According to MACE-MPA-0 (machine-learned potential), BiSc2Sb [P3m1] (2 + 2 superlattice) has a ΔHf of -0.81 eV atom⁻¹.
At the vdW-DF2 level, BiRh2SbS2 [P21] (4 + 4 superlattice) (remark: doubtful: it includes the strain energy of another functional's geometry) shows a ΔHf of -0.32 eV atom⁻¹.
At the MS2 level, Hf2C [P-3m1] shows a density of electronic states g(E) within roughly 0.4 eV on either side of the Fermi level of 0.701 states/eV per atom.
At the r2SCAN level, Ru2Al2Cu [P4/m] (1 + 1 superlattice) shows a ΔHf of -0.47 eV atom⁻¹.